Computed values

r²SCAN with HSE06 band edges gives La on Al's site in alpha-Al2O3 (space group R-3c) an emission width at 300 K (electron capture at charge +1) of 0.89 eV.

r²SCAN with HSE06 band edges gives a Va_Na center in elpasolite Cs₂NaScF₆ (remark: further charges may be stable) an emission width at 300 K (electron capture at charge 0) of 0.80 eV.

HSE gives Al vacancy in GaAl3O6 (space group P-1) (site 2i at 0.32 0.08 0.68) (remark: further charges may be stable) an emission width at 300 K (electron capture at charge -2) of 0.78 eV.

r²SCAN with HSE06 band edges gives a Zr_La center in tetragonal La₂Cu₂O₂TeS (space group P4mm) (1b site (0.5, 0.5, 0.27)) an emission width at 300 K (hole capture at charge 0) of 0.37 eV.

r²SCAN with HSE06 band edges gives a Va_Li center in monoclinic Li₅TaO₅ (space group C2/m) (Wyck. 2a, frac. coords. 0 0 0) an emission width at 300 K (electron capture at charge 0) of 0.78 eV.

r²SCAN+rVV10 with HSE06 band edges predicts that a Fe_Y center in orthorhombic BaYAgSe₃ (space group Cmcm) has an emission width at 300 K (electron capture at charge 0) of 0.31 eV.

r²SCAN+rVV10 with HSE06 band edges gives a Se_Cd center in rhombohedral Cd₅SeS₄ (space group R3m) (Wyck. 3a, frac. coords. 0 0 0.8) (remark: further charges may be stable) an emission width at 300 K (electron capture at charge +1) of 0.43 eV.

r²SCAN with HSE06 band edges gives Si on S's site in Ga2SiS (space group I-42d) an emission width at 300 K (electron capture at charge -1) of 0.26 eV.

r²SCAN with HSE06 band edges predicts that a Va_O center in cubic MgCd₃O₄ (space group P4̄3m) (remark: further charges may be stable) has an emission width at 300 K (hole capture at charge 0) of 0.36 eV.

r²SCAN with HSE06 band edges gives a N_S center in cubic Mg₃HgS₄ (space group P4̄3m) an emission width at 300 K (electron capture at charge 0) of 0.46 eV.

r²SCAN+rVV10 with HSE06 band edges predicts that a Va_Li center in monoclinic Li₂In₂SiSe₆ (space group Cc) (Wyck. 4a, frac. coords. 0 0.1 0) (remark: further charges may be stable) has an emission width at 300 K (electron capture at charge 0) of 0.50 eV.

r²SCAN+rVV10 with HSE06 band edges gives Zn on Te's site in Zn3BeTe4 (space group P-43m) an emission width at 300 K (electron capture at charge 0) of 0.33 eV.

r²SCAN with HSE06 band edges predicts that a Nb_Hf center in tetragonal HfTiO₄ (space group I4₁/a) (remark: further charges may be stable) has an emission width at 300 K (hole capture at charge 0) of 0.60 eV.

HSE gives a Wᵢ center in trigonal YOF (remark: further charges may be stable) an emission width at 300 K (electron capture at charge +3) of 0.61 eV.

r²SCAN with HSE06 band edges gives Ba vacancy in Ba3Hf2O7 (space group I4/mmm) (site 4e at 0 0 0.19) an emission width at 300 K (electron capture at charge -1) of 0.67 eV.

r²SCAN with HSE06 band edges gives a Mg_Al center in anorthite (CaAl₂Si₂O₈) (space group P1̄) (2i position, fractional coordinates 0.02, 0.78, 0.56) (remark: further charges may be stable) an emission width at 300 K (electron capture at charge 0) of 0.88 eV.

r²SCAN with HSE06 band edges gives a Nb_Si center in monoclinic Mg₂Si₂AsP₃ (space group C2) an emission width at 300 K (electron capture at charge +1) of 0.21 eV.

r²SCAN with HSE06 band edges gives a Va_C center in monoclinic Mg₂C₃ (space group C2/m) (Wyck. 2a, frac. coords. 0 0 0) (remark: further charges may be stable) an emission width at 300 K (hole capture at charge +1) of 0.57 eV.

r²SCAN+rVV10 with HSE06 band edges predicts that a Va_Te center in monoclinic Ba₅SnTe₆ (space group C2/m) (4i position, fractional coordinates 0.26, 0, 0.74) (remark: further charges may be stable) has an emission width at 300 K (hole capture at charge +1) of 0.37 eV.

r²SCAN with HSE06 band edges gives an Ag_Zn center in monoclinic Ag₂Zn₃F₈ (space group C2/m) (Wyckoff position 4h (0, 0.26, 0.5)) an emission width at 300 K (electron capture at charge 0) of 0.56 eV.

r²SCAN+rVV10 with HSE06 band edges predicts that a vanadium atom occupying a magnesium lattice site in tetragonal MgCdGe₂As₄ (space group I4̄) (remark: further charges may be stable) has an emission width at 300 K (hole capture at charge 0) of 0.24 eV.

r²SCAN with HSE06 band edges predicts that Sc on Be's site in Be2PN3 (space group Cmc21) (remark: further charges may be stable) has an emission width at 300 K (hole capture at charge -1) of 0.91 eV.

r²SCAN with HSE06 band edges gives a Va_O center in 3R-CuAlO₂ (remark: further charges may be stable) an emission width at 300 K (electron capture at charge +1) of 0.45 eV.

r²SCAN with HSE06 band edges predicts that a Ce_Sr center in triclinic SrWON₂ (space group P1) (Wyck. 1a, frac. coords. 0.74 0.77 0.75) (remark: further charges may be stable) has an emission width at 300 K (hole capture at charge +1) of 0.36 eV.

r²SCAN+rVV10 with HSE06 band edges gives F on O's site in SrBi2O4 (space group C2/m) (site 4i at 0.33 0 0.58) an emission width at 300 K (hole capture at charge -1) of 0.46 eV.

r²SCAN with HSE06 band edges predicts that a Ba_Rb center in monoclinic Rb₂WO₄ (space group C2/m) (4i position, fractional coordinates 0.01, 0, 0.24) (remark: further charges may be stable) has an emission width at 300 K (hole capture at charge 0) of 0.77 eV.

r²SCAN+rVV10 with HSE06 band edges gives S vacancy in CdZn4Te4S (space group Imm2) an emission width at 300 K (hole capture at charge -1) of 0.38 eV.

r²SCAN with HSE06 band edges predicts that O on F's site in Li2B6O9F2 (space group Cc) (site 4a at 0.27 0.36 0.15) (remark: further charges may be stable) has an emission width at 300 K (electron capture at charge 0) of 0.99 eV.

r²SCAN with HSE06 band edges predicts that a S_Zn center in rhombohedral Zn₄SeS₃ (space group R3m) (Wyck. 3a, frac. coords. 0 0 0.5) (remark: further charges may be stable) has an emission width at 300 K (hole capture at charge -1) of 0.52 eV.

r²SCAN with HSE06 band edges predicts that Ge on Sb's site in CsSbF6 (space group R-3) (remark: further charges may be stable) has an emission width at 300 K (electron capture at charge 0) of 0.99 eV.

r²SCAN with HSE06 band edges gives N vacancy in AlN (space group P42/mnm) an emission width at 300 K (hole capture at charge 0) of 0.61 eV.

r²SCAN with HSE06 band edges predicts that a Li_Si center in α-Si₃N₄ (space group P31c) (6c (0.08, 0.51, 0)) has an emission width at 300 K (electron capture at charge -2) of 0.70 eV.